Calculated properties

## Ni$_{3}$PdPt$_{2}$Si$_{3}$ in Amm2
DFT (PBE) results
avg. distance from Ni to its 4 NNs: 2.562 angstrom

## Co2Ni2HfZrSi4 in C222
DFT (PBEsol) results
avg. distance from Ni to its 4 NNs: 2.236 angstrom